First-principles data

hexagonal HfB2, Ni_Hf, 1-in-8 replacement
functional: r2SCAN+rVV10
density of states within about 0.4 eV of the Fermi level: 0.187 states/eV per atom

Mn3Fe4(100) (space group C2/m), slab thickness = 8.0 Å
functional: PBEsol
magnetic moment: 1.88 μB/atom